Computed values

- V2AlC (P63/mmc), Ge migration by the vacancy mechanism, on Al's site, paired with a vacancy of Al: PBEsol on r²SCAN geometries (remark: the same calculation in r2SCAN missed its lab check) Q at fixed vacancy concentration 0.60 eV
- TiN (titanium(III) nitride) (Fm-3m), vacancy-assisted tin migration, on N's site, paired with a vacancy of N: RPBE on r²SCAN geometries (remark: the same calculation in r2SCAN missed its lab check) Q at fixed vacancy concentration 2.46 eV